RhVO4 (space group P4_3, tetragonal) by Meep, on r2SCAN+U with the gap of HSE06 -> wire-grid polarisation extinction ratio for 365 nm light 23.9 dB, transmission of the wire grid at 365 nm 66 %
NiO2 (space group P2/m, monoclinic) by Meep, on r2SCAN with the gap of HSE06 -> wire-grid polarisation extinction ratio for 365 nm light 45.7 dB, transmission of the wire grid at 365 nm 59 %
hexagonal ReB2 by Meep, on r2SCAN -> wire-grid polarisation extinction ratio for 365 nm light 27.4 dB, transmission of the wire grid at 365 nm 66 %
Sc4SeS4 (space group C2/m, monoclinic) by Meep, on r2SCAN -> wire-grid polarisation extinction ratio for 365 nm light 12.2 dB, transmission of the wire grid at 365 nm 77 %
orthorhombic PdS2 (space group Pbca) by Meep, on r2SCAN -> wire-grid polarisation extinction ratio for 365 nm light 22.6 dB, transmission of the wire grid at 365 nm 67 %
VGaSi (space group Cmcm, orthorhombic) by Meep, on r2SCAN+D4 -> wire-grid polarisation extinction ratio for 365 nm light 46.0 dB, transmission of the wire grid at 365 nm 61 %
Sc4Tc2AlSi (space group P4/mmm) by Meep, on r2SCAN -> wire-grid polarisation extinction ratio for 365 nm light 37.9 dB, transmission of the wire grid at 365 nm 64 %
TiTaRe2 (space group P4/mmm, tetragonal) by Meep, on r2SCAN -> wire-grid polarisation extinction ratio for 365 nm light 54.4 dB, transmission of the wire grid at 365 nm 58 %
Sc5Ge3 (space group P6_3/mcm, hexagonal) by Meep, on r2SCAN -> wire-grid polarisation extinction ratio for 365 nm light 21.4 dB, transmission of the wire grid at 365 nm 65 %
Ta3WSe2 (space group P4mm, tetragonal), gap: HSE06, wavelength: 365, period: 100, width: 30, height: 150 by Meep, on r2SCAN -> wire-grid polarisation extinction ratio for 365 nm light 28.6 dB, transmission of the wire grid at 365 nm 65 %
Sc2TcAl (space group Fm-3m, cubic) by Meep, on r2SCAN -> wire-grid polarisation extinction ratio for 365 nm light 39.7 dB, transmission of the wire grid at 365 nm 64 %
CuPd3O4 (space group Pmna, orthorhombic) by Meep, on r2SCAN+U with the gap of HSE06 -> wire-grid polarisation extinction ratio for 365 nm light 18.6 dB, transmission of the wire grid at 365 nm 71 %
TmSiO (space group P63mc) by Meep, on r2SCAN with the gap of HSE06 -> wire-grid polarisation extinction ratio for 365 nm light 28.3 dB, transmission of the wire grid at 365 nm 60 %
Ag3Ru5Te10 (space group P21/c), gap: HSE06, wavelength: 365, period: 100, width: 30, height: 150 by Meep, on r2SCAN+rVV10 -> wire-grid polarisation extinction ratio for 365 nm light 44.5 dB, transmission of the wire grid at 365 nm 61 %
Dy2Se5 (space group Cmcm, orthorhombic) by Meep, on r2SCAN -> wire-grid polarisation extinction ratio for 365 nm light 11.0 dB, transmission of the wire grid at 365 nm 75 %
La2Cu2O5 (space group Pbam, orthorhombic) by Meep, on r2SCAN+U with the gap of HSE06 -> wire-grid polarisation extinction ratio for 365 nm light 6.5 dB, transmission of the wire grid at 365 nm 86 %